Compound, Space group, Theory, Remark, Result
trigonal In₄Al₂AsBi₅, P3m1, DFT-HSE06, -, energy of formation -0.1 eV per atom
tetragonal InAlPSb, P4̄m2, SG4, doubtful: the gap is so narrow that the bands may be crossed or inverted, calculated smallest direct gap 0.100 eV
monoclinic NaHSe, Cc, DFT-r2SCAN, -, static permittivity 5
CaPtSiGe2, I4mm, PET-OMat-S (machine-learned potential), -, bulk modulus 89 GPa